Computed values

1. delafossite AgAlO2 in R-3m, -2.25% uniaxial strain along [1-100]: SOGGA11-X theoretical smallest direct gap 6.238 eV
2. CdSnO3 in R3c: PBEsol volume 12 Å³ per atom